{"compound": "wurtzite GaN", "space_group": "#186", "system": "pair made of a Ga-site vacancy and a Zn substitutional on Ga, total magnetization (μB): 1 for q = +1, 0 for q = 0", "method": "DD-r2SCAN", "remark": "the same atoms are lower as another defect; such values missed their lab check", "E_rel (q = +1, from the q = 0 geometry) [eV]": 0.61, "Huang–Rhys factor S for relaxation in charge state +1 from the geometry of charge state 0": 15, "effective phonon energy at charge +1, +1/0 configuration coordinate [meV]": 35, "E_rel (q = 0, from the q = +1 geometry) [eV]": 0.70, "Huang–Rhys factor S for relaxation in charge state 0 from the geometry of charge state +1": 16, "effective phonon energy at charge 0, +1/0 configuration coordinate [meV]": 37}
{"compound": "amorphous In-Ga-O with In:Ga = 1:2", "system": "In atom (bonded to 6 O at 2.02 to 2.39 Å), no defects, quench #5", "method": "r²SCAN", "remark": "such values missed their lab check, which had only other elements; a learned potential made the glass; the sign means little, as η is near 1", "¹¹⁵In C_Q [MHz]": -314, "asymmetry ηQ of the quadrupole coupling tensor": 0.95}
{"compound": "Si(001) with an overlayer of SiO2 (model 3)", "system": "O atom (bonded to 2 Si at 1.60 Å with an angle of 156°; 2.9 Å from the defect's centre; 4.6 Å into the amorphous SiO2 from the other interface) at an O dangling bond (backed by one Si) with F in place of the O (charge 0; 5.4 Å into the amorphous SiO2 from the interface) in a stack", "method": "PBEsol ΔSCF on HSE06 geometries", "remark": "atoms' shifts narrowly missed their lab check; one small model of the interface", "O 1s core-level shift relative to the same atom in the defect-free structure [eV]": -0.37, "O 1s chemical shift due to initial-state effects, relative to the same atom in the defect-free system [eV]": -0.49, "O 1s ΔBE, final-state part (with defect minus without, same atom) [eV]": 0.12}
{"compound": "aqueous cleavage of the Si-B bond of SiF3-BH3⁻ (a cluster model of boron-doped silicon) by HF", "system": "associative pathway, 3 additional explicit waters, etchant concentration 1 mol/L", "method": "ωB97M-V/SMD//B3LYP-D4", "remark": "this method missed its lab check", "electronic energy of the product complex relative to the isolated reactants [kJ/mol]": -98.8}
{"compound": "gaseous CH2BrI", "system": "name: bromoiodomethane", "method": "binary-encounter-Bethe (BEB) theory on G0W0 levels//ωB97X-D3(BJ)", "remark": "not checked against measurements", "total electron-impact ionization cross section at 10 eV [Å²]": 0.0322, "total electron-impact ionization cross section at 12 eV [Å²]": 1.16, "total electron-impact ionization cross section at 15 eV [Å²]": 3.22, "total electron-impact ionization cross section at 20 eV [Å²]": 6.31, "total electron-impact ionization cross section at 30 eV [Å²]": 10.1, "total electron-impact ionization cross section at 50 eV [Å²]": 12.4}
{"compound": "reaction ZrCl4(g) + 4 SiH2I2(g) → ZrSi2(s) + 2 SiCl2(g) + 4 H2(g) + 8 I(g)", "method": "rev-vdW-DF2", "remark": "this method missed its lab check, putting depositions too far uphill", "electronic energy of reaction [eV]": 17.02, "reaction free energy at 200 °C with each gas at 1 bar [eV]": 12.38, "reaction free energy at 300 °C with each gas at 1 bar [eV]": 11.44, "reaction free energy at 400 °C with each gas at 1 bar [eV]": 10.50}
{"compound": "polar Pca2₁ ZrO2 with cation-site fractions of 6.25% Ge and 6.25% Ti", "system": "zero stress, one Zr28Ge2Ti2O64 special quasirandom structure (SQS)", "method": "DFT-LDA", "remark": "not checked against measurements", "average high-frequency dielectric constant ε∞": 5.57}
{"compound": "monoclinic HfO2", "space_group": "P21/c", "system": "C on O's site next to Si on Hf's site, on the O site with 4 Hf neighbours at a mean 2.20 Å, net spin 0 μB at charge +2 and 1 μB at charge +1, in a metastable form at charge +2", "method": "r²SCAN", "remark": "it has rearranged away from the named sites; one charge is never the lowest (negative U); such values missed their lab check", "E_rel (q = +2, from the q = +1 geometry) [eV]": 1.15, "Huang–Rhys factor S for relaxation in charge state +2 from the geometry of charge state +1": 30, "effective phonon energy at charge +2, +2/+1 configuration coordinate [meV]": 33, "E_rel (q = +1, from the q = +2 geometry) [eV]": 1.18, "Huang–Rhys factor S for relaxation in charge state +1 from the geometry of charge state +2": 32, "effective phonon energy at charge +1, +2/+1 configuration coordinate [meV]": 31}
{"compound": "tetragonal Al2Cu", "space_group": "#140", "system": "randomly distributed substitutional S on Al sites, 18% of Al sites, equivalent to 11.9 per 100 total lattice sites, no thermal vibrations, isotropic average", "method": "r2SCAN + Kubo-Greenwood on PBEsol geometries", "remark": "the lattice partly rebuilt itself on relaxing", "residual electrical resistivity [μΩ·cm]": 112, "specific residual resistivity of the defects ρ0/c [μΩ cm per % of sites]": 9.4}
{"compound": "zinc-blende BN", "system": "antisite N on the B sublattice, charge +1, spin 1/2, about C3v symmetry, nucleus: B with 4 N at 1.55 to 1.57 Å, 3.79 Å from the atom with the most spin, mean of 3 alike", "method": "HSE", "remark": "in a test radical the isotropic part was over 25% off the all-electron value", "isotropic ¹¹B hyperfine coupling constant [MHz]": 3.47, "A_dip(¹¹B) (A∥ = A_iso + 2A_dip) [MHz]": 0.71}
{"compound": "amorphous In-Ga-O with In:Ga = 1:1", "system": "O atom (bonded to 3 In; 3.41 Å from the defect) at an O vacancy holding one H (charge +1; as H on metal; the missing O was bonded to 1 In and 2 Ga; nearest metals Ga at 1.9 Å, Ga at 1.9 Å, In at 2.4 Å, In at 3.4 Å and Ga at 3.5 Å)", "method": "HSE06 on r2SCAN geometries", "remark": "such values missed their lab check; a learned potential made the glass", "C_Q(¹⁷O) [MHz]": 5.80}
{"compound": "rutile SnO2", "space_group": "#136", "system": "Sn-site vacancy, total magnetization (μB): 1 for q = -3, 0 for q = -4", "method": "HISS", "remark": "an unsure charge correction; such values missed their lab check", "FWHM at 0 K of the luminescence from hole capture by a centre of charge -4 [eV]": 0.55}
{"compound": "planar-constrained hexagonal h-AlN with 4.17% of the cations replaced by Sr and 4.17% by Hf", "system": "zero stress, one Al44Sr2Hf2N48 special quasirandom structure (SQS)", "method": "r²SCAN", "remark": "not checked against measurements", "total energy difference with respect to the wurtzite phase [meV per formula unit]": 246.2}
{"compound": "beta-Si3N4", "space_group": "P63/m", "system": "Ir on Si's site, charge 0, spin 1/2, about Cs symmetry, nucleus: Si with 4 N at 1.69 to 1.74 Å, 3.13 Å from the atom with the most spin, mean of 2 alike", "method": "HSE", "Voronoi spin population of the atom [electrons]": 0.012, "site-projected net spin of s character (PAW sphere) [electrons]": 0.003, "site-projected net spin of p character (PAW sphere) [electrons]": 0.004, "d-projected spin magnetization within the atom's PAW sphere [electrons]": 0.004}
{"compound": "single Mg atom adsorbed at an A-type, square-microfaceted step of Cu(111)", "method": "transition-state theory on PBEsol with r2SCAN+rVV10's prefactor", "remark": "the same calculation in r2SCAN+rVV10 missed its lab check on barriers", "k_hop,down per path (T = 25 °C) [s⁻¹]": 26000, "k_hop,down per path (T = 100 °C) [s⁻¹]": 1e+06, "k_hop,down per path (T = 250 °C) [s⁻¹]": 6.9e+07, "k_hop,down per path (T = 400 °C) [s⁻¹]": 7.1e+08}
{"compound": "luzonite AlGa3As4", "system": "Ba substitutional on Ga, alloy with an ordered atomic arrangement", "method": "r²SCAN", "nearest-neighbor Ba-As distance (charge state +1) [Å]": 2.88, "off-center displacement of Ba (charge state +1) [Å]": 1.03, "nearest-neighbor Ba-As distance (charge state 0) [Å]": 2.95, "off-center displacement of Ba (charge state 0) [Å]": 0.94, "nearest-neighbor Ba-As distance (charge state -1) [Å]": 2.99, "off-center displacement of Ba (charge state -1) [Å]": 0.72}
{"compound": "amorphous In-Ga oxide (In:Ga = 1:5)", "system": "O atom (neighbours Ga at 1.83 Å (which has 3 O), Ga at 1.90 Å (4 O), In at 2.15 Å (5 O); 3.0 Å from the defect) at an O vacancy holding one H (charge +1; as H on metal; the missing O was bonded to 3 Ga; nearest metals Ga at 1.9 Å, Ga at 2.2 Å, Ga at 2.5 Å, Ga at 3.4 Å and Ga at 3.4 Å)", "method": "r2SCAN ΔSCF", "remark": "not checked against measurements; a learned potential made the glass; includes a lasting rearrangement of the glass; without the cell's charged background, about 0.2 eV higher per unit of positive charge", "ΔBE(O 1s) relative to the O mean in the defect-free film [eV]": -0.23}
{"compound": "the reaction HCOOH* → HCOO* + H* on Ru(0001) precovered with 2.0 CH2CHCHCH2 per nm²", "system": "1.02 nm² cell", "method": "r2SCAN+rVV10//rev-vdW-DF2", "remark": "the same calculation in rev-vdW-DF2 missed its lab check on clean surfaces' barriers", "Ea from the adsorbed reactant [eV]": 0.11, "reverse Ea relative to isolated adsorbed products [eV]": 1.29, "transition-state destabilization relative to the clean surface, both energies referenced to the gas (positive = less stable) [eV]": -0.17}
{"compound": "gaseous CuCl(NH2)", "system": "name: amidochlorocopper", "method": "binary-encounter-Bethe (BEB) theory on G0W0 levels//ωB97X-D3(BJ)", "remark": "not checked against measurements", "total electron-impact ionization cross section at 100 eV [Å²]": 9.25, "total electron-impact ionization cross section at 200 eV [Å²]": 8.16, "total electron-impact ionization cross section at 500 eV [Å²]": 5.37, "total electron-impact ionization cross section at 1000 eV [Å²]": 3.45}
{"compound": "a-In–Ga–Zn–O with cation ratio In:Ga:Zn = 2:1:3", "system": "O atom (bonded to 2 In and 1 Zn; 2.73 Å from the defect) at interstitial H (charge -1; as H on metal; nearest metals In at 1.9 Å, In at 2.5 Å, In at 2.5 Å, Zn at 2.5 Å and Ga at 2.7 Å)", "method": "HSE06 on r2SCAN geometries", "remark": "such values missed their lab check; a learned potential made the glass; usually not the lowest form at this charge", "C_Q(¹⁷O) [MHz]": 4.95}
{"compound": "amorphous SiO2 presenting 1.4 free OH per nm²", "system": "top Si atom (originally bonded to 4 O) carrying 4 acac (the surface has 4 H on its O atoms), surface area of 1.45 nm² per cell", "method": "r2SCAN+rVV10", "remark": "a state may be metastable; another Si also takes a fifth neighbour, which the equation doesn't show; one patch of a glass that a learned potential made; the site is in a strained three-membered ring; the surface is metastable, as it has a lower form", "outward displacement Δz of the silicon atom [Å]": 3.10}
{"compound": "amorphous In-Ga-Zn oxide (In:Ga:Zn = 3:2:1)", "system": "Zn atom (with a share of the trapped electrons; neighbours O at 2.02, 2.06 and 2.10 Å; nearest metal Ga at 2.71 Å; 1.48 Å from the defect) at an O vacancy (charge 0; the missing O was bonded to 2 In, 1 Ga and 1 Zn; nearest metals Zn at 1.5 Å, Ga at 1.7 Å, In at 2.2 Å, In at 2.7 Å and In at 3.2 Å)", "method": "r²SCAN", "remark": "a learned potential made the glass", "change in atomic-sphere s occupancy Δns (same atom, with the defect minus without)": 0.06}
{"compound": "amorphous In-Zn-O with In:Zn = 2:1", "system": "In atom (bonded to 5 O; to 6 O without the defect; 2.98 Å from the defect) at interstitial H (charge -1; as H on metal; nearest metals In at 1.8 Å, In at 1.9 Å, Zn at 2.9 Å, In at 3.0 Å and In at 3.2 Å)", "method": "LAK on r2SCAN geometries", "remark": "such values missed their lab check, which had only other elements; a learned potential made the glass; usually not the lowest form at this charge", "¹¹⁵In C_Q [MHz]": -145}
{"compound": "amorphous In-Zn oxide (In:Zn = 1:3)", "system": "O atom (bonded to 1 In and 3 Zn at 1.85 to 2.13 Å), defect-free, quenched sample 6", "method": "HSE06 on r2SCAN geometries", "remark": "such values missed their lab check; a learned potential made the glass", "C_Q(¹⁷O) [MHz]": 2.86}
{"compound": "short-circuited Ru(0001)/wurtzite Al0.86B0.14N(0001)/Ru(0001) capacitor", "system": "monodomain ordered-alloy slab of 8 cation planes, minority cations forming zigzag chains, hcp Ru strained to be commensurate with the slab", "method": "TASK on r2SCAN+rVV10 geometries", "remark": "not checked against measurements; an interface reacted", "Ez in the film (+z along the out-of-plane polarization) [MV/cm]": 4.0}
{"compound": "zinc-blende GaAs", "space_group": "F-43m", "system": "Co on Ga's site, charge -1, spin 3/2, about Td symmetry, nucleus: Co with 4 As at 2.42 Å, part of the defect and with the most spin", "method": "DD-PBE0 on HSE06 geometries", "remark": "transition-metal guests' couplings missed their lab check; the orbital term is left out, and may be large", "one-third of the trace of the ⁵⁹Co hyperfine tensor [MHz]": -66.2, "⁵⁹Co anisotropic HFCC T (A∥ = a_iso + 2T) [MHz]": 0.00}
{"compound": "hydroxylated bixbyite Y2O3(111) slab carrying 3.1 bridge-bonded OH per nm²", "system": "band of the bend of OH bonded to three Y (the lower in wavenumber of 2 such; 2 modes per cell) at the reacting site before the step O-H* + MoO2Cl2 → O-MoO2Cl* + HCl, in-plane cell area of 1.9 nm²", "method": "GGA-PBEsol", "remark": "not checked against measurements", "IR band intensity per simulation cell (electric field along the surface normal) [km/mol]": 2.7}
{"compound": "Al2O3 on Al0.25Ga0.75N(0001)", "system": "Al atom (bonded to 1 O at 1.77 Å, 1 F at 1.79 Å and 2 N at 1.86 to 1.89 Å; bonded to the added F; 0.6 Å into the Al0.25Ga0.75N from the interface at the Ga face (0001) of Al0.25Ga0.75N) at an N vacancy with added F (charge 0; 0.6 Å into the Al0.25Ga0.75N from the interface at the Ga face (0001) of Al0.25Ga0.75N) in a stack", "method": "r2SCAN ΔSCF on HSE06 geometries", "remark": "atoms' shifts narrowly missed their lab check; one small model of the interface; the glass has partly ordered; the frozen core made Al's shifts 12% off in test molecules", "EB(Al 2p) − ⟨EB⟩(Al 2p inside defect-free Al0.25Ga0.75N) [eV]": 1.06}
{"compound": "a single Zn adatom on W(100)", "method": "GGA-PBEsol", "remark": "the same calculation in r2SCAN+rVV10 missed its lab check on barriers", "Ed (hopping, easiest direction) [eV]": 0.810, "hopping diffusion barrier along the second easiest direction [eV]": 0.928}
{"compound": "cubic NbC", "space_group": "#225", "system": "vacancy-mediated Ca diffusion, Nb sublattice, paired with V_Nb, rich limits at the elemental references or the onset of spontaneous vacancy formation, other compounds not considered", "method": "optB86b-vdW on r2SCAN geometries", "remark": "the same calculation in r2SCAN missed its lab check; diffusion in real samples may be far faster", "Ea for diffusion, equilibrium cv, Nb-rich [eV]": 8.69, "Ea for diffusion, equilibrium cv, C-rich [eV]": 8.56}
{"compound": "rutile GeO2", "space_group": "P42/mnm", "system": "Y on Ge's site, charge +1, spin 1, about C2v symmetry, nucleus: O with 2 Ge at 1.82 Å and 1 Y at 2.11 Å, 2.88 Å from the atom with the most spin, mean of 2 alike", "method": "HSE", "isotropic ¹⁷O HFCC [MHz]": -2.22, "uniaxial hyperfine constant b of the oxygen-17 nucleus (A∥ = a + 2b) [MHz]": -1.70, "Voronoi spin population of the atom [electrons]": 0.021, "site-projected net spin of s character (PAW sphere) [electrons]": 0.001, "site-projected net spin of p character (PAW sphere) [electrons]": 0.020}
{"compound": "initially bare Mo(110), then modified (added Cl: 4.8 per nm²)", "system": "recoil ejection of Cl from the surface, kick along the outward normal to the Cl atom, which has 3 Cl-Mo bonds to the surface and lies 0.01 Å below the highest atom, 0.84 nm² cell at 0 K, one trajectory after a recoil of 4.749 eV", "method": "r2SCAN molecular dynamics", "vertical rise Δz of Cl at 10.28 fs [Å]": 0.51, "vertical rise Δz of Cl at 22.4 fs [Å]": 1.04, "vertical rise Δz of Cl at 36.72 fs [Å]": 1.57, "vertical rise Δz of Cl at 50.86 fs [Å]": 2.02, "vertical rise Δz of Cl at 71.02 fs [Å]": 2.55, "vertical rise Δz of Cl at 94.45 fs [Å]": 3.08}